Computed values

At the r²SCAN level, LaAu5Si2 (space group Immm) shows a theoretical band gap of 0.0 eV.

According to HSE06, CeTe2 (space group P4/nmm) has a theoretical band gap of 0.0 eV.

At the HSE06 level, Cs5AmO6 (space group C2/m) shows a theoretical band gap of 1.9 eV.

At the HSE06 level, K4MgNp3O12 (space group Im-3m) shows a theoretical band gap of 3.7 eV.

At the HSE06 level, Na2CaZrO4 (space group P2/m) shows a theoretical band gap of 5.1 eV.

At the r²SCAN level, Pt2ZrGa (space group Cmcm) shows a theoretical band gap of 0.0 eV.

According to HSE06, K2CoPd2O6 (space group C2/m) has a theoretical band gap of 2.1 eV.

At the r²SCAN+rVV10 level, KTlBa2I6 (space group R3) shows a theoretical band gap of 4.2 eV.

At the HSE06 level, RbPbPrBr6 (space group P-31c) (remark: 4f levels left out) shows a theoretical band gap of 4.9 eV.

According to HSE06, C13H14AgClN2O4S2 (space group P-1) has a theoretical band gap of 3.6 eV.

According to HSE06, CaGeO3 (space group C2/c) has a theoretical band gap of 5.1 eV.

At the HSE06 level, RbLiHfSe3 (space group P21/m) shows a theoretical band gap of 1.9 eV.

At the HSE06 level, SrLuCuSe2S (space group Cmcm) shows a theoretical band gap of 2.0 eV.

According to GW (G0W0@r²SCAN), BaZnTe2O7 (space group Ama2) has a theoretical band gap of 4.1 eV.

At the HSE06 level, In2ZrF6 (space group P-3m1) shows a theoretical band gap of 1.5 eV.

At the HSE06 level, CaPb2SnS4 (space group P2/m) shows a theoretical band gap of 0.4 eV.

At the HSE06 level, RbPuCl6 (space group P-31c) shows a theoretical band gap of 2.3 eV.

According to r²SCAN, MgZrPtAg (space group F-43m) has a theoretical band gap of 0.0 eV.

According to HSE06, Cs2LiFe(CN)6 (space group Fm-3m) has a theoretical band gap of 2.8 eV.

At the r²SCAN level, Rb2TaTe3O12 (space group R-3m) shows a theoretical band gap of 0.0 eV.

At the r²SCAN level, Mg5NiRh4 (space group P4/mmm) shows a theoretical band gap of 0.0 eV.

At the HSE06 level, NaInCr2O8·2H2O (space group C2/m) shows a theoretical band gap of 4.1 eV.

According to HSE06, Na2LiNpCl8 (space group P2/m) has a theoretical band gap of 1.4 eV.

At the r²SCAN level, Pt2MnIn (space group Pmmn) shows a theoretical band gap of 0.0 eV.